Simulation summary

formula; symmetry; method; computed energy band gap [eV]; measured
PtGeTe; P213; DFT-HSE06; 0.5; -
Fe11Ga13O32; P-1; r²SCAN+U; 0.6; -
double perovskite Ba2CoReO6; -; r²SCANh; 1.2; -
cubic Gd3InO6; Ia-3, No. 206; DFT-r2SCAN; 2.6; -
BaLa2O4; Fd-3m; DFT-HSE06; 4.9; -
Li3V5O8; R-3m; DFT-HSE06; 1.3; -
tetragonal GdV2O4; I4_1/amd, No. 141; DFT-HSE06; 1.6; -
rhombohedral Sr3Y4O9; R32, No. 155; r²SCAN+rVV10; 3.9; -
ruthenium metal; -; DFT-r2SCAN; 0.0; band gap 0 eV (hexagonal, a metal, no gap)
orthorhombic strontium pyroniobate; Cmcm, No. 63; DFT-r2SCAN; 2.8; Sr2Nb2O7 (layered perovskite, Cmc21): band gap 3.9 eV
orthorhombic K2AuP; Cmcm, No. 63; DFT-HSE06; 1.5; -
rhombohedral Cu3ScSe3; R-3, No. 148; DFT-r2SCAN; 1.0; -
orthorhombic Ti3Zn2Al2; Cmmm, No. 65; DFT-r2SCAN; 0.0; -
cryolite-type sodium hexafluoroindate; -; DFT-HSE06; 7.6; -
rhombohedral ScAlCO; R-3m, No. 166; DFT-HSE06; 1.2; -
monoclinic ordered Mg0.4Cd0.6Te0.2S0.8; P2_1, No. 4; DFT-HSE06; 2.7; -